First-principles data

At the r2SCAN meta-GGA level, hexagonal Sc2Pd (P-62m, hexagonal) shows a Bader volume averaged over Sc sites of 13.0 Å3 and a Bader volume averaged over Pd sites of 36.1 Å3.